{"compound": "Sn2Te5", "space_group": "C2/m", "method": "DFT-r2SCAN", "electron effective mass m* [mₑ]": 0.19}
{"compound": "YSI", "space_group": "Pmmn", "method": "HSE06+D3", "calculated minimum direct band gap [eV]": 3.669, "directional harmonic mean hole mass ⟨1/mh*⟩⁻¹ [mₑ]": 0.547}
{"compound": "(110)-oriented Ti3Cu2Al4 surface", "space_group": "C2/m", "system": "11.2 Å thin film", "method": "DFT-HSE06", "average DOS within approximately ±0.2 eV of the Fermi level [states/eV per atom]": 0.460}
{"compound": "TaNbAs2", "space_group": "Pc", "method": "DFT-r2SCAN", "mean Ta–neighbor distance (6 nearest neighbors) [Å]": 2.621}
{"compound": "CaMg6Cu6", "space_group": "P6/mmm", "system": "Ca_Mg⁰ (12-fold site), calculated in a cell of 39 atoms", "method": "DFT-HSE06", "average DOS within approximately ±0.4 eV of the Fermi level [states/eV per atom]": 0.355}
{"compound": "(110)-oriented Mg4NbPd5 surface", "space_group": "P4/mmm", "system": "8.3 Å thin film", "method": "HSEsol", "workfunction [eV]": 4.1}
{"compound": "Cs2TlTiBr6", "space_group": "I4/mmm", "system": "Cl_Br, on 1 of 18 sublattice sites", "method": "MACE-MPA-0 (machine-learned potential)", "substitution energy E_sub [eV]": -0.4}
{"compound": "Ge3SeTe2", "space_group": "P3m1", "system": "S_Se, on 1 of 4 sublattice sites", "method": "MGGAC", "calculated largest energy gap near the Fermi level [eV]": 0.641, "calculated E_gap (HOMO-LUMO) [eV]": 0.641}
{"compound": "Ru2CoNiAl4", "space_group": "P4/mmm", "method": "DFT-r2SCAN", "average DOS within approximately ±0.4 eV of the Fermi level [states/eV per atom]": 0.255}
{"compound": "B11 TiAg", "system": "Sb_Ti, on 1 of 16 sublattice sites", "method": "DFT-HSE06", "average DOS within approximately ±0.4 eV of the Fermi level [states/eV per atom]": 0.364}
{"compound": "(11-20)-oriented Co2NiAl3 surface", "space_group": "P3m1", "system": "4.0 Å thin film", "method": "DFT-r2SCAN", "magnetic moment per atom [Bohr magnetons per atom]": 0.6}
{"compound": "UFe4Al8", "space_group": "C2/m", "system": "Va_Al⁰ (12-fold site), calculated in a cell of 26 atoms", "method": "DFT-PBEsol", "remark": "doubtful", "average DOS within approximately ±0.4 eV of the Fermi level [states/eV per atom]": 1.077, "DOS spin polarization near EF [%]": 17.90, "cell spin magnetic moment [μ_B]": 12.26, "maximum local spin moment [μ_B]": 1.362}
{"compound": "Pd4Ag", "space_group": "R-3m", "method": "DFT-r2SCAN", "a-axis lattice constant [Å]": 2.778, "unit-cell edge length c [Å]": 34.38, "D_calc [g/cm³]": 11.56, "⟨dNN⟩ [Å]": 2.774, "minimum distance between any two atoms [Å]": 2.772}
{"compound": "ScAl2B3N6", "space_group": "Cm", "system": "O_N (site 3 of 6), 16.7% O-doped", "method": "rev-vdW-DF2", "remark": "doubtful: the moment doesn't fit the electron count, so bands are partly filled on this k-mesh", "cell spin magnetic moment [μ_B]": 0.555, "maximum local spin moment [μ_B]": 0.242}
{"compound": "RuAgCu2", "system": "slab cut parallel to the (11-20) plane, film thickness ~8 Å", "method": "DFT (LDA)", "remark": "doubtful", "maximum local spin moment [μ_B]": 0.000}
{"compound": "Zr2TiMoZn2", "space_group": "Cmmm", "method": "DFT-PBEsol", "bulk modulus [GPa]": 131}
{"compound": "ZrTiMoIr", "space_group": "F-43m", "system": "Mo_Ir⁰, relative to the pure elements, supercell of 32 atoms", "method": "DFT-PBEsol", "energy of formation [eV]": 2.1}
{"compound": "NbPtS2Te2", "system": "sheet", "method": "rSCAN", "remark": "doubtful", "workfunction [eV]": 4.7}
{"compound": "In2Ga4P3As3", "space_group": "P1", "system": "Sn_In (next to 2 As and 2 P), on 1 of 4 sublattice sites", "method": "DFT-HSE06", "calculated largest energy gap near the Fermi level [eV]": 0.975, "calculated E_gap (HOMO-LUMO) [eV]": 0.000}
{"compound": "YCoF5", "space_group": "C2/c", "system": "neutral Co-on-Y antisite, 28-atom cell, from the pure elements", "method": "SOGGA", "remark": "doubtful: it includes the strain energy of another functional's geometry", "energy of formation [eV]": 9.6}
{"compound": "(100)-oriented CsVSe2 surface", "space_group": "C2/c", "system": "10.5 Å thin film", "method": "HSEsol", "maximum local spin moment [μ_B]": 2.048}
{"compound": "VSn2Se6", "space_group": "P-31m", "system": "two-dimensional (2D) nanosheet, 2-layer slab", "method": "r2SCAN+D3(BJ)", "cleaving energy [J/m²]": 0.2}
{"compound": "ZrCoNiZn", "space_group": "F-43m", "system": "(110) surface, 6.3 Å film", "method": "r2SCAN+rVV10", "surface formation energy [J/m²]": 2.1}
{"compound": "ZrVTe4", "space_group": "P2/m", "system": "two-dimensional (2D) nanosheet, 2-layer slab", "method": "r2SCAN+rVV10", "magnetic moment per atom [Bohr magnetons per atom]": 0.3}